Calculated properties

According to r²SCAN+rVV10, the band of the antisymmetric C-H stretch of CH2 bonded to C and Si (mixed with the antisymmetric C-H stretch of CH2 bonded to two C; one mode per cell) at the reacting site after the step O-H* + Si(nPr)(OMe)3 → O-Si(nPr)(OMe)2* + MeOH on amorphous SiO2 surface with 4.1 OH groups per nm² (lateral cell size 1.5 nm²) (remark: not checked against measurements; one small patch, and a learned potential made the glass; the product may have lower forms) has an infrared intensity (per cell, field normal to the surface) of 0.6 km/mol. At the rev-vdW-DF2 level, the band of the twist of CH2 bonded to C and N (mixed with the wag of CH2 bonded to C and N; 4 modes per cell) at the reacting site after the step Hf(NEtMe)4 → Hf(NEtMe)3* + NEtMe* on bare buckled-dimer Si(100)-p(2×2) surface (lateral cell size 1.2 nm²) (remark: not checked against measurements; the product may have lower forms) shows an infrared intensity (per cell, field normal to the surface) of 1.8 km/mol.